DFT results

| formula | space group | system | functional | remark | result |
|---|---|---|---|---|---|
| Y2ScGaN4 | Cm | (010) surface, 8.1 Å film | DFT (r2SCAN) | - | EA 2.51 eV |
| orthorhombic PdSi | - | substitutional carbon on the silicon site, substituted fraction x = 1/16 | DFT-PBE | - | substitution energy 3.46 eV |
| (100) PtPdGeSi surface | Pmn2_1 | 3.6 Å slab | DFT-PBE | - | surface energy 0.89 J m⁻² |
| Li3Au | Fm-3m | Ga substituting for Li (next to 8 Li), 1 in 24 | DFT-PBEsol | doubtful | substitution energy -0.25 eV |
| (100) ordered Ni2Ge0.5Si0.5 surface | Pmn2_1 | 3.7 Å slab | DFT (LDA) | - | density of states N(E) averaged over approximately E_F ± 0.2 eV 0.952 states/eV per atom |
| (110) LiSi2N3 surface | Cmc2_1 | 9.2 Å slab | revTPSS | - | calculated smallest direct gap 4.009 eV |
| Mo3Te4Se2 | - | sheet | PBE0@PBE | - | calculated electronic band gap 2.32 eV |
| BaMg2Al2 | Cm | Hg substituting for Al (next to 3 Al and 3 Mg), 1 in 12 | PET-OMat-S (machine-learned potential) | - | substitution energy -0.39 eV |